Calculations on Eu4AgAs (Cmmm) with rVV10 yield a ΔE_f of -0.53 eV/atom.
With HSE06, we obtain for BaZrCo2 (P4/mmm) a N(E) within ~0.2 eV of E_F of 0.640 states/eV per atom, a spin polarization P close to the Fermi level of 10.35 %, a polycrystalline shear modulus in the Voigt-Reuss-Hill approximation of 31.28 GPa, an aggregate Young's modulus Y (VRH) of 77.43 GPa, a C11 of 96.74 GPa and a C12 of 32.80 GPa.